Y$_2$RhPd (space group #123) was studied in r2SCAN, where its absorptive part of the interband relative permittivity at 3 eV equals 7.9 and its absorptive part of the interband relative permittivity at 5 eV equals 9.1.
Pt$_2$Ag$_2$B (space group #127) was studied in r2SCAN, where its absorptive part of the interband relative permittivity at 3 eV equals 18 and its absorptive part of the interband relative permittivity at 5 eV equals 5.9.
RhPd$_2$Zn$_5$ (space group #139) was studied in r2SCAN, where its absorptive part of the interband relative permittivity at 0.5 eV equals 77, its absorptive part of the interband relative permittivity at 0.75 eV equals 45, its absorptive part of the interband relative permittivity at 1 eV equals 30, its absorptive part of the interband relative permittivity at 1.25 eV equals 29, its absorptive part of the interband relative permittivity at 1.5 eV equals 24 and its absorptive part of the interband relative permittivity at 2 eV equals 13.
Within r2SCAN, La2Ag3Au2 (space group C2/m) is found to have an absorptive part of the interband relative permittivity at 3 eV of 8.1 and an absorptive part of the interband relative permittivity at 5 eV of 6.8.
Within r2SCAN, Mg$_3$PdGa (space group #59) is found to have an absorptive part of the interband relative permittivity at 3 eV of 7.5 and an absorptive part of the interband relative permittivity at 5 eV of 3.2.
TiVCr (space group #74) was studied in r2SCAN, where its absorptive part of the interband relative permittivity at 3 eV equals 21 and its absorptive part of the interband relative permittivity at 5 eV equals 9.4.
Cu6MgS6 (space group R-3m) was studied in r2SCAN, where its absorptive part of the interband relative permittivity at 3 eV equals 1.9 and its absorptive part of the interband relative permittivity at 5 eV equals 7.1.
Within r2SCAN, SrSn$_2$ (space group #227) is found to have an absorptive part of the interband relative permittivity at 0.5 eV of 154, an absorptive part of the interband relative permittivity at 0.75 eV of 39, an absorptive part of the interband relative permittivity at 1 eV of 16, an absorptive part of the interband relative permittivity at 1.25 eV of 8.8, an absorptive part of the interband relative permittivity at 1.5 eV of 7.4 and an absorptive part of the interband relative permittivity at 2 eV of 6.6.
CaPdSn$_4$ (space group #65) was studied in r2SCAN, where its absorptive part of the interband relative permittivity at 3 eV equals 10 and its absorptive part of the interband relative permittivity at 5 eV equals 5.6.
Zr$_2$BS (space group #166) was studied in r2SCAN, where its absorptive part of the interband relative permittivity at 3 eV equals 13 and its absorptive part of the interband relative permittivity at 5 eV equals 8.8.
Within r2SCAN, La7Ag (space group Fm-3m) is found to have an absorptive part of the interband relative permittivity at 0.5 eV of 128, an absorptive part of the interband relative permittivity at 0.75 eV of 93, an absorptive part of the interband relative permittivity at 1 eV of 74, an absorptive part of the interband relative permittivity at 1.25 eV of 48, an absorptive part of the interband relative permittivity at 1.5 eV of 35 and an absorptive part of the interband relative permittivity at 2 eV of 20.
Within r2SCAN, Zn$_2$Ga$_5$ (space group #166) is found to have an absorptive part of the interband relative permittivity at 0.5 eV of 161, an absorptive part of the interband relative permittivity at 0.75 eV of 88, an absorptive part of the interband relative permittivity at 1 eV of 73, an absorptive part of the interband relative permittivity at 1.25 eV of 47, an absorptive part of the interband relative permittivity at 1.5 eV of 34 and an absorptive part of the interband relative permittivity at 2 eV of 17.